Calculated properties

Within r2SCAN+rVV10, wurtzite ZnO with Li on 8.33% of the cation sites and compensating vacancies on 4.17% of the O sites (stress-free, one quasi-random Zn44Li4O46 cell) is found to have an average bond length of O of 1.953 Å.